{"formula": "Si3GeO8", "sg": "R-3", "xc": "PBEsol", "average volume per atom [A^3/atom]": 7.7}
{"formula": "LaYV2O6", "sg": "P-3m1, no. 164", "case": "spin-restricted", "xc": "PBEsol", "average volume per atom [A^3/atom]": 12.8}
{"formula": "AuCuSn8", "sg": "C222", "xc": "PBE", "average volume per atom [A^3/atom]": 25.5}
{"formula": "ordered Ge0.5Si0.5O2", "sg": "Cmmm, no. 65", "case": "uniaxially strained by +1% along [100]", "xc": "vdW-DF-C09", "average volume per atom [A^3/atom]": 8.9}
{"formula": "ordered Sc0.25Ga0.75N", "sg": "P-6m2, no. 187", "case": "at 4.5 GPa", "xc": "GFN1-xTB (tight binding)", "remark": "doubtful: it relaxed to a cell whose proportions differ from the given one's by over 8%", "average volume per atom [A^3/atom]": 11.2}
{"formula": "ordered Mg0.25Cd0.75O", "sg": "Cm, no. 8", "xc": "SevenNet-0 (machine-learned potential)", "average volume per atom [A^3/atom]": 15.8}
{"formula": "InGa2Al2As5", "sg": "Cm", "case": "+1% uniaxial strain along [010]", "xc": "PBEsol", "average volume per atom [A^3/atom]": 24.5}
{"formula": "ordered Hf0.25Ti0.75", "sg": "Pmmm, no. 47", "xc": "PET-OMat-S (machine-learned potential)", "average volume per atom [A^3/atom]": 18.6}
{"formula": "zinc blende Si0.5Sn0.5", "xc": "optB88-vdW", "average volume per atom [A^3/atom]": 28.4}
{"formula": "ZrS2", "sg": "P21/c, no. 14", "case": "-1.6% isotropic strain within the (010) plane", "xc": "GFN1-xTB (tight binding)", "average volume per atom [A^3/atom]": 20.7}
{"formula": "Ba2ScTaO6", "sg": "P4/mmm, no. 123", "xc": "PET-OMat-S (machine-learned potential)", "average volume per atom [A^3/atom]": 14.4}
{"formula": "TiSiC2", "sg": "P3m1, no. 156", "xc": "SevenNet-0 (machine-learned potential)", "average volume per atom [A^3/atom]": 11.7}
{"formula": "Ru5Co3Ni2", "sg": "Cmmm", "xc": "PBE", "average volume per atom [A^3/atom]": 12.3}
{"formula": "ordered Na0.5Li0.5CuO", "sg": "Immm, no. 71", "xc": "MACE-MPA-0 (machine-learned potential)", "average volume per atom [A^3/atom]": 14.1}
{"formula": "CdZnSiTe4", "sg": "Ama2", "xc": "PET-OMat-S (machine-learned potential)", "average volume per atom [A^3/atom]": 33.7}
{"formula": "Ba3AsPO8", "sg": "R3m, no. 160", "case": "uniaxially strained by +4.5% along [0001]", "xc": "r2SCAN", "average volume per atom [A^3/atom]": 15.6}